triclinic C28H34Cl4Cu2N4O2 in #1 was studied in r2SCAN+rVV10, where its E_form equals -0.19 eV per atom. CeAgVO5 in C2/c was studied in r2SCAN meta-GGA, where its shortest V–O bond length equals 1.70 Å, its shortest Ce–O bond length equals 2.15 Å and its shortest Ag–O bond length equals 2.17 Å. hexagonal Y2Co3Al14 in #194 was studied in r2SCAN meta-GGA, where its L* value equals 80, its color coordinate a* equals 1, its b* value equals 0.00 and its C* value in CIELAB color space equals 1. Within r2SCAN meta-GGA, tetragonal NiIr in #123 is found to have a plasma frequency of 5.90 eV, a root-mean-square Fermi velocity of 4.38 ×10⁵ m/s, a ρ_0 × λ of 7.01 ×10⁻¹⁶ Ω m², a lowest free-carrier plasma energy of 4.53 eV, a highest plasma frequency ω_p in any direction of 6.48 eV and a product of resistivity and electron mean free path along the most favourable axis of 6.02 ×10⁻¹⁶ Ω m².